Simulation summary

According to PW91, orthorhombic AgCuAu2Sn2 (space group Immm) has a N(E) within ~0.2 eV of EF of 0.357 states/eV per atom. According to DFT (r2SCAN), a (0001)-oriented surface of trigonal Cu2HfP2 (space group P-3m1) (12.1 Å thick film) has a N(E) within ~0.2 eV of EF of 0.139 states/eV per atom. According to revPBE, a (100)-oriented surface of tetragonal IrCoNiSi6 (space group I4mm) (3.9 Å thick film) has a N(E) within ~0.2 eV of EF of 0.411 states/eV per atom. According to BLYP, a (110)-oriented surface of CsCl-type RuTi (12.9 Å thick film) has a N(E) within ~0.2 eV of EF of 0.639 states/eV per atom.